amorphous Ga-Zn-O with Ga:Zn = 2:1, undefected host, quenched structure no. 5 | r2SCAN ΔSCF (remark: such values missed their lab check; a learned potential made the glass) | shift in the mean binding-energy separation (O 1s minus Ga 2p) with respect to crystalline β-Ga2O3 -0.07 eV | change in mean BE(O 1s) − mean BE(Zn 2p) vs. crystalline ZnO -0.11 eV